First-principles data

Crystal & Space group & Case & Method & Result & experiment \\
\hline
trigonal WAlCN & No. 156 & - & DFT-r2SCAN & formation energy -0.34 eV per atom & - \\
tetragonal VHf3N4 & No. 123 & - & DFT (LDA) & computed band gap 0.00 eV & - \\
zinc-blende gallium arsenide & - & +2.4% uniaxial deformation along [110], cell otherwise fixed & GW (G₀W₀@PBE) & computed smallest direct gap 1.020 eV & unstrained GaAs (F-43m): band gap = 1.43 eV (bulk) \\
tetragonal BiMgK & No. 129 & - & SevenNet-0 (machine-learned potential) & volume 35.3 Å³ per atom & - \\